{"compound": "cubic AlNiCoNb", "space_group": "F4̄3m", "method": "optB88-vdW", "remark": "doubtful: it includes the strain energy of another functional's geometry", "ΔEf [eV per atom]": -0.42}
{"compound": "trigonal ordered Sn₀.₃₇₅Ge₀.₂₅Si₀.₃₇₅", "space_group": "P3m1", "system": "under 2 GPa", "method": "r²SCAN", "volume change [%]": -3.055}
{"compound": "ilmenite TiNiO₃", "space_group": "R3̄", "system": "+1.5% uniaxial strain parallel to [11̄00]", "experimental value": "unstrained TiNiO3 (trigonal, R-3): ordered moment = 2.2 μB (for Ni, 4.2 K)", "method": "r²SCAN", "remark": "not the ground state", "largest on-site spin moment [Bohr magnetons]": 1.657, "total energy per atom referenced to zero strain [meV atom⁻¹]": 1.701, "σ (uniaxial, tension positive) [GPa]": 3.641}
{"compound": "MgHfIrZn", "space_group": "F-43m", "system": "on the lattice of MgTiIrZn", "method": "HSE", "min. optical phonon freq. at Γ (imag. as negative) [cm-1]": 130.5}
{"compound": "cubic GaPdYMg", "space_group": "F4̄3m", "method": "PET-MAD-S 1.6 (machine-learned potential)", "vL (polycrystal) [km/s]": 4.095, "shear sound speed (polycrystalline) [km/s]": 1.875, "θD from elastic constants [K]": 234.0}
{"compound": "orthorhombic Ta₂S₅", "space_group": "Cmmm", "method": "optB86b-vdW", "calculated energy band gap [eV]": 0.00}
{"compound": "tetragonal In₂TaTi₃", "space_group": "P4/mmm", "system": "under 10 GPa", "method": "MACE-MPA-0 (machine-learned potential)", "volume [Å³/atom]": 17.5}
{"compound": "cubic PdRuP", "space_group": "F4̄3m", "method": "HSE12", "volume [Å³/atom]": 14.0}
{"compound": "MgCd2ZnSO3", "space_group": "Pm", "system": "+1.6% uniaxial strain along [010]", "method": "HSE", "min. optical phonon freq. at Γ (imag. as negative) [cm-1]": 68.10}
{"compound": "trigonal TiSi₄C₅", "space_group": "P3m1", "method": "DFT-LDA", "remark": "doubtful", "mh* (harmonic average over directions) [m0]": 0.565}
{"compound": "orthorhombic Sb₂Se₅", "space_group": "Fdd2", "method": "r²SCAN50", "calculated direct band gap [eV]": 4.277}
{"compound": "trigonal AlRuW", "space_group": "P3₁12", "method": "SevenNet-l3i5 (machine-learned potential)", "remark": "doubtful: the cell is unstable against strain in DFT", "bulk modulus [GPa]": 210}
{"compound": "monoclinic In₃AsS₃", "space_group": "Cm", "method": "GGA-PBEsol", "remark": "doubtful: the gap is so narrow that the bands may be inverted", "mh* (harmonic average over directions) [m0]": 0.637}
{"compound": "tetragonal CoNb₂", "space_group": "I4/mcm", "method": "r²SCAN+rVV10", "average DOS within approximately ±0.2 eV of the Fermi level [states/eV per atom]": 0.850}
{"compound": "orthorhombic Mn₂B₂Si", "space_group": "Cmmm", "system": "(001) in-plane biaxial strain of -2.4%", "method": "GGA-PBEsol", "min. optical phonon freq. at Γ (imag. as negative) [cm-1]": 190.2}
{"compound": "monoclinic NbCrSr₂O₆", "space_group": "C2/m", "method": "r²SCAN", "remark": "not the ground state", "min. optical phonon freq. at Γ (imag. as negative) [cm-1]": 31.82}